Simulation summary

InGaZnO4 in P2/m, Hf on In's site next to interstitial O, Ga and Zn ordered in rows, charge +2, spin 1/2, on the In site with 6 O at a mean 2.19 Å, about Cs symmetry, nucleus: Ga with 5 O at 1.86 to 2.22 Å, 2.22 Å from the atom with the most spin | HSE06 | CQ(⁶⁹Ga) 23.6 MHz | asymmetry parameter η 0.06 | spin density integrated over the atom's Voronoi cell -0.001 electrons | integrated p spin density inside the atomic PAW sphere -0.001 electrons
gallium mononitride (GaN), Ga-on-N antisite, charge +2, spin 1, about C3v symmetry, nucleus: Ga with 3 N at 1.90 to 1.92 Å and 1 Ga at 2.37 Å, 2.37 Å from the atom with the most spin, mean of 3 alike | PBEsol on HSE06 geometries | CQ(⁶⁹Ga) 38.8 MHz | spin density integrated over the atom's Voronoi cell 0.164 electrons
monoclinic gallium sesquioxide, As at the O position, charge +2, spin 1/2, on the O site with 3 Ga at a mean 1.91 Å, about C1 symmetry, nucleus: Ga with 5 O at 1.91 to 2.07 Å and 1 As at 2.48 Å, 2.48 Å from the atom with the most spin | HSE06 (remark: this charge is never the stable one) | CQ(⁶⁹Ga) -10.9 MHz | asymmetry parameter η 0.74 | spin density integrated over the atom's Voronoi cell 0.065 electrons | s-projected spin magnetization within the atom's PAW sphere 0.012 electrons | integrated p spin density inside the atomic PAW sphere 0.020 electrons | Nd↑ − Nd↓ in the atom's PAW sphere 0.012 electrons